Calculated properties

According to LC-ωPBE-D3(BJ)/SMD//B3LYP-D4, oxidation of SiH2(SiH3)-H at its Si-H bond by H2O2 with added HCl in aqueous solution (cluster model of Si) (3 additional explicit water molecules, 1 M preassociated etchant, single-step oxidation) (remark: this method missed its lab check) has a G(reactant complex) − G(separated reactants) at 25 °C of 29.2 kJ/mol, a ΔG_TS relative to separated reactants, Si-O formation, H-O formation, Si-H scission, O-O scission and H transfer, 25 °C of 166.5 kJ/mol and a G_rel of the product complex (25 °C, reference: infinitely separated reactants) of -404.5 kJ/mol. According to LDA on rescaled PBEsol geometries, the step edge parallel to [1-10] between (110) terraces of Rh (No. 225) (obtained from the unreconstructed stepped (3 3 -1) surface with single-layer steps and 5.7 Å terraces) (remark: such dipoles came out smaller than the few measured ones) has a step-induced dipole moment μ per edge repeat (μ > 0 lowers the work function) of -0.062 D. At the DD-PBE0 on HSE06 geometries level, a substitutional Fe impurity at the Y site (Fe_{Y}) in cubic Y2O3 (charge -2, spin 3/2, on the Y site with 6 O at a mean 2.28 Å, about C1 symmetry, nucleus: O with 4 Y at 2.22 to 2.29 Å, 3.72 Å from the atom with the most spin) (remark: the sign means little, as η is near 1) shows a ¹⁷O quadrupole coupling constant of 0.88 MHz. At the r2SCAN+rVV10//rev-vdW-DF2 level, HCHO adsorbate on Ir(111) predosed with 1.9 hfac per square nanometre (1.61 nm² cell, hfac: hexafluoroacetylacetonate) (remark: the same calculation in rev-vdW-DF2 missed its lab check on clean surfaces; an adsorbed state may be short-lived; the clean surface's cell may differ in width) shows a coverage-induced change in adsorption energy from the clean surface (positive if weaker) of 0.02 eV.